Simulation summary

HSE06 on r2SCAN geometries predicts that a Ga atom (bonded to 4 O and 1 H; to 4 O without the defect; 1.77 Å from the defect) at an O vacancy with two H 4.2 and 7.2 Å away (charge +2; as one H on metal and a hydroxyl; the missing O was bonded to 3 Ga; the metals nearest to the vacant site are Ga at 1.9 Å, Ga at 2.2 Å, Ga at 2.3 Å, Ga at 3.0 Å and Ga at 3.0 Å) in amorphous In-Ga oxide (In:Ga = 1:5) (remark: such values missed their lab check; a learned potential made the glass) has a NQCC C_Q for Ga-71 of -9.2 MHz.
LAK on r2SCAN geometries predicts that a Ga atom (with a share of the trapped electrons; neighbours O at 1.91, 1.93 and 1.95 Å; nearest metal Ga at 2.45 Å; 1.14 Å from the defect) at an O vacancy with one H 2.5 Å away (charge -1; as H on metal; the missing O was bonded to 3 Ga; the metals nearest to the vacant site are Ga at 1.1 Å, Ga at 1.6 Å, Ga at 2.5 Å, Ga at 3.1 Å and Ga at 3.4 Å) in amorphous-phase Ga₂O₃ (remark: such values missed their lab check; a learned potential made the glass; metals trap two of the electrons) has a NQCC C_Q for Ga-71 of -17.1 MHz and a quadrupolar asymmetry parameter ηQ of 0.58.
HSE06 on r2SCAN geometries gives a Ga atom (bonded to 5 O at 1.91 to 1.97 Å) in amorphous Ga-Zn oxide (Ga:Zn = 2:1) (defect-free, quenched sample 5) (remark: such values missed their lab check; a learned potential made the glass) a NQCC C_Q for Ga-71 of 14.0 MHz.
LAK on r2SCAN geometries gives a Ga atom (bonded to 4 O; 2.61 Å from the defect) at interstitial H (charge -1; as a hydroxyl; nearest metals Ga at 2.4 Å, Ga at 2.6 Å, In at 2.7 Å, Ga at 2.9 Å and In at 2.9 Å) in amorphous In-Ga mixed oxide with a molar In-to-Ga ratio of 1:2 (remark: such values missed their lab check; a learned potential made the glass; metals trap two of the electrons, and in HSE06 such forms are almost never as stable as charge +1; includes a lasting rearrangement of the glass) a NQCC C_Q for Ga-71 of 20.7 MHz.
r2SCAN meta-GGA predicts that a Ga atom (with a share of the trapped electrons; neighbours O at 1.84, 1.86 and 1.89 Å; nearest metal Ga at 2.83 Å; 1.71 Å from the defect) at an O vacancy (charge 0; the missing O was bonded to 2 Ga and 1 Zn; nearest metals Zn at 1.6 Å, Ga at 1.7 Å, Ga at 1.7 Å, Ga at 3.2 Å and Ga at 3.7 Å) in amorphous Ga-Zn mixed oxide with a molar Ga-to-Zn ratio of 5:1 (remark: such values missed their lab check; a learned potential made the glass) has a NQCC C_Q for Ga-71 of 20.4 MHz and a quadrupolar asymmetry parameter ηQ of 0.57.
r2SCAN meta-GGA gives a Ga atom (bonded to 4 O at 1.82 to 1.87 Å) in non-crystalline In–Ga–Zn oxide with [In]:[Ga]:[Zn] = 1:4:1 (pristine structure from quench run 3) (remark: such values missed their lab check; a learned potential made the glass) a NQCC C_Q for Ga-71 of 15.9 MHz and a quadrupolar asymmetry parameter ηQ of 0.75.